{"compound": "scandium telluride (ScTe)", "space_group": "P4/nmm", "method": "r2SCAN+SOC", "density of states within about 0.2 eV of the Fermi energy [states/eV per atom]": 0.609, "mean carrier speed at the Fermi energy [10⁵ m/s]": 3.865}
{"compound": "calcium cobalt platinum oxide (CaCoPtO6)", "space_group": "P312", "method": "r²SCAN", "density of states within about 0.2 eV of the Fermi energy [states/eV per atom]": 0.416, "spin polarization near the Fermi level [%]": -94.90}
{"compound": "Nb7Ta", "space_group": "I4/mmm", "method": "HSEsol", "density of states within about 0.2 eV of the Fermi energy [states/eV per atom]": 1.155}
{"compound": "BaYZn4 intermetallic", "space_group": "Immm", "method": "HISS", "remark": "doubtful: it relaxed to a cell whose proportions differ from the given one's by over 8%", "density of states within about 0.2 eV of the Fermi energy [states/eV per atom]": 0.617}
{"compound": "VGa intermetallic", "space_group": "Cmcm", "method": "r²SCAN", "density of states within about 0.2 eV of the Fermi energy [states/eV per atom]": 0.460, "mean carrier speed at the Fermi energy [10⁵ m/s]": 3.156}
{"compound": "HfCu2Al", "space_group": "P63/mmc", "system": "on the lattice of TiCu2Al", "method": "HISS", "density of states within about 0.2 eV of the Fermi energy [states/eV per atom]": 0.189}
{"compound": "HfPdGa2", "space_group": "P4/mmm", "method": "rev-vdW-DF2", "density of states within about 0.2 eV of the Fermi energy [states/eV per atom]": 0.429, "mean carrier speed at the Fermi energy [10⁵ m/s]": 6.610}
{"compound": "HfTi2Ru intermetallic", "space_group": "P4/mmm", "method": "WC", "density of states within about 0.2 eV of the Fermi energy [states/eV per atom]": 1.107, "mean carrier speed at the Fermi energy [10⁵ m/s]": 2.978}
{"compound": "blue gold (AuIn2)", "system": "+1.5% [110] uniaxial strain, lateral dimensions fixed", "method": "r²SCAN", "density of states within about 0.2 eV of the Fermi energy [states/eV per atom]": 0.337, "mean carrier speed at the Fermi energy [10⁵ m/s]": 12.02, "ΔE vs. the undeformed cell [meV/atom]": 1.048, "uniaxial stress (+ tensile, − compressive) [GPa]": 1.155}
{"compound": "osmium silicide (OsSi2)", "space_group": "Fm-3m", "method": "OFR2", "density of states within about 0.2 eV of the Fermi energy [states/eV per atom]": 0.654, "mean carrier speed at the Fermi energy [10⁵ m/s]": 6.411}
{"compound": "NbV2C", "space_group": "Cmcm", "method": "AM05", "density of states within about 0.2 eV of the Fermi energy [states/eV per atom]": 0.517}
{"compound": "IrGe2", "space_group": "Fm-3m", "method": "LDA", "density of states within about 0.2 eV of the Fermi energy [states/eV per atom]": 0.391}
{"compound": "NiZn8", "space_group": "I4/mmm", "system": "on the lattice of NiAg8", "method": "HSE03", "density of states within about 0.2 eV of the Fermi energy [states/eV per atom]": 0.369}
{"compound": "hafnium niobium vanadium carbide (HfNb2VC4)", "space_group": "I4/mmm", "method": "WC", "density of states within about 0.2 eV of the Fermi energy [states/eV per atom]": 0.402}
{"compound": "Ti4AgC2Sb", "space_group": "P-6m2", "method": "LAK", "density of states within about 0.2 eV of the Fermi energy [states/eV per atom]": 0.518}
{"compound": "V2MoRe intermetallic", "space_group": "F-43m", "system": "at the lattice parameters of V2MoCr", "method": "MS2", "density of states within about 0.2 eV of the Fermi energy [states/eV per atom]": 0.456, "mean carrier speed at the Fermi energy [10⁵ m/s]": 6.122}
{"compound": "Mg2Sc2Ag3 intermetallic", "space_group": "R-3m", "system": "at the lattice parameters of Mg2Sc2Pt3", "method": "HSE12", "density of states within about 0.2 eV of the Fermi energy [states/eV per atom]": 0.356}
{"compound": "ZrIr2Ga intermetallic", "space_group": "I4/mmm", "method": "HSE06", "density of states within about 0.2 eV of the Fermi energy [states/eV per atom]": 0.189, "mean carrier speed at the Fermi energy [10⁵ m/s]": 10.09}
{"compound": "AgSn2 intermetallic", "space_group": "Fm-3m", "method": "rSCAN", "remark": "doubtful", "density of states within about 0.2 eV of the Fermi energy [states/eV per atom]": 0.498, "mean carrier speed at the Fermi energy [10⁵ m/s]": 10.92}
{"compound": "ZrNiSi", "space_group": "P4/nmm", "method": "HSE06", "density of states within about 0.2 eV of the Fermi energy [states/eV per atom]": 0.383}
{"compound": "YAuAgAl", "space_group": "F-43m", "system": "on the lattice of YAuAgIn", "method": "revTPSS", "density of states within about 0.2 eV of the Fermi energy [states/eV per atom]": 0.402, "mean carrier speed at the Fermi energy [10⁵ m/s]": 6.832}
{"compound": "Nb2WB6", "space_group": "R-3m", "system": "on the lattice of Mo2WB6", "method": "rSCAN", "density of states within about 0.2 eV of the Fermi energy [states/eV per atom]": 0.377}
{"compound": "tungsten ruthenium nitride (WRu3N4)", "space_group": "P3m1", "system": "at the lattice parameters of WMo3N4", "method": "AM05", "density of states within about 0.2 eV of the Fermi energy [states/eV per atom]": 0.649}
{"compound": "LaPd4Zn intermetallic", "space_group": "Cmmm", "system": "-1.5% biaxial strain parallel to (100)", "method": "SCAN", "density of states within about 0.2 eV of the Fermi energy [states/eV per atom]": 0.337}
{"compound": "NiB", "space_group": "Cmcm", "method": "HSE06", "density of states within about 0.2 eV of the Fermi energy [states/eV per atom]": 0.181, "mean carrier speed at the Fermi energy [10⁵ m/s]": 7.557}
{"compound": "Nb3Mo4", "space_group": "R3m", "method": "MS2", "density of states within about 0.2 eV of the Fermi energy [states/eV per atom]": 0.550}
{"compound": "merenskyite (PdTe2)", "system": "-2.25% [0001] uniaxial strain, lateral dimensions fixed", "method": "LDA (VWN)", "density of states within about 0.2 eV of the Fermi energy [states/eV per atom]": 0.493, "mean carrier speed at the Fermi energy [10⁵ m/s]": 6.481}
{"compound": "VTaP2", "space_group": "Imm2", "method": "r2SCAN+D3(BJ)-ATM", "density of states within about 0.2 eV of the Fermi energy [states/eV per atom]": 0.212, "mean carrier speed at the Fermi energy [10⁵ m/s]": 2.688}
{"compound": "NbVRu intermetallic", "space_group": "I4mm", "method": "mBEEF", "density of states within about 0.2 eV of the Fermi energy [states/eV per atom]": 0.761, "mean carrier speed at the Fermi energy [10⁵ m/s]": 4.337}
{"compound": "molybdenum phosphide (MoP2)", "space_group": "C2/m", "system": "+3% biaxial strain parallel to (001)", "method": "HISS", "density of states within about 0.2 eV of the Fermi energy [states/eV per atom]": 0.161, "ΔE vs. the undeformed cell [meV/atom]": 31.68, "avg. in-plane stress (+ = tension) [GPa]": 11.25}
{"compound": "HgPb3S2Se2", "space_group": "Pmm2", "method": "r²SCAN", "density of states within about 0.2 eV of the Fermi energy [states/eV per atom]": 0.056}
{"compound": "hafnium tantalum titanium nitride (HfTaTi2N4)", "space_group": "Pmm2", "system": "at the lattice parameters of HfZrTi2N4", "method": "r2SCAN+D3(BJ)+SOC", "density of states within about 0.2 eV of the Fermi energy [states/eV per atom]": 0.403}